| Crystal | Space group | System | Theory | Electronic DOS in a window of about ±0.4 eV centered on the Fermi energy [states/eV per atom] | Strain energy E$_{s}$ [meV per atom] | Mean in-plane stress σ$_{∥}$ (positive = tensile) [GPa] |
|---|---|---|---|---|---|---|
| triclinic Cr$_{10}$WRe | P-1, #2 | +2% biaxial strain parallel to (001) | HSEsol | 0.495 | 16.84 | 11.20 |